Computed values

the first transition state in the aqueous cleavage of the Ge-O bond of GeH(SiH3)2-OH (a cluster model of SiGe) by OH⁻ (3 further explicit waters, etchant at 1 mol/L, associative path; at this point: Ge-O forms and H transfer) was studied in ωB97M-V/SMD//B3LYP-D4, where its Ge(central)–O(leaving) Wiberg index equals 0.65, its intrinsic atomic orbital (IAO) charge on the Ge center equals 0.49 e, its IAO charge on the leaving O equals -0.93 e and its bond order (Wiberg) of the nascent Ge–O bond equals 0.12.
the first transition state in the aqueous cleavage of the Ge-O bond of Ge(SiH3)3-OH (a cluster model of SiGe) by acid hydrolysis with H3O⁺ (3 further explicit waters, etchant at 1 mol/L, associative path; at this point: Ge-O forms and H transfer) was studied in ωB97M-V/SMD//B3LYP-D4, where its Ge(central)–O(leaving) Wiberg index equals 0.61, its intrinsic atomic orbital (IAO) charge on the Ge center equals 0.28 e and its IAO charge on the leaving O equals -0.75 e.